Ag4P2O7 (space group P1) by DFT-r2SCAN => calculated direct band gap 1.56 eV
Lu3TaN4 (space group Pm-3m) by DFT-r2SCAN => B_0 225 GPa